When Ge10Lu5Rh4 (space group P4/mbm) is calculated with DFT (r2SCAN), the mean Bader basin volume (Lu) is 15.0 Å³, the mean Bader basin volume (Rh) is 19.8 Å³ and the mean Bader basin volume (Ge) is 19.5 Å³.
We ran DFT (r2SCAN) on CuScZn2 (space group Fm-3m) and found that its mean Bader basin volume (Sc) is 10.8 Å³, its mean Bader basin volume (Cu) is 15.8 Å³ and its mean Bader basin volume (Zn) is 16.5 Å³.
When HfMn3P2 (space group C2/m) is calculated with DFT (r2SCAN), the mean Bader basin volume (Hf) is 13.7 Å³, the mean Bader basin volume (Mn) is 10.9 Å³ and the mean Bader basin volume (P) is 16.9 Å³.
We ran DFT (r2SCAN) on Ba2In3La (space group Cmmm) and found that its mean Bader basin volume (Ba) is 31.0 Å³, its mean Bader basin volume (La) is 27.5 Å³ and its mean Bader basin volume (In) is 42.2 Å³.